When the reaction Cu(hfac)(vtms)* → Cu(vtms)* + hfac* on Al-terminated θ-CuAl2(001) precovered with 5.5 CH3 per nm² (1.83 nm² cell, hfac: hexafluoroacetylacetonate, vtms: vinyltrimethylsilane, SiC5H12) is calculated with rev-vdW-DF2 (remark: the surface itself rearranges; the layer rearranges into a higher form than its reference, and a lower one may exist), the Cu-O bond length in the transition state (breaking bond) is 3.08 angstrom, the magnitude of the imaginary frequency at the transition state in the rigid-slab approximation is 25 1/cm, the net adsorbate charge at the transition state from Bader analysis is -2.67 e and the ZPE correction to Ea,fwd is -0.03 eV.